At the DFT (r2SCAN) level, a Zn atom (bonded to 4 O; 3.79 Å from the defect) at an O vacancy holding one H (charge -1; as H on metal; the missing O was bonded to 1 In and 2 Zn; nearest metals In at 1.7 Å, Zn at 1.8 Å, Zn at 1.9 Å, Zn at 2.5 Å and Zn at 3.2 Å) in amorphous InGaZnO4 of low density (5.24 g/cm³) (remark: not checked against measurements; a learned potential made the glass; metals trap two of the electrons, and in HSE06 such forms are almost never as stable as charge +1; without the cell's charged background, about 0.2 eV higher per unit of positive charge; with the core hole its sign may differ) shows an initial-state Zn 1s core-level shift (CLS) from the mean Zn binding energy in the defect-free film of -0.21 eV and a change in the atom's initial-state Zn 1s binding energy on introducing the defect of 0.02 eV.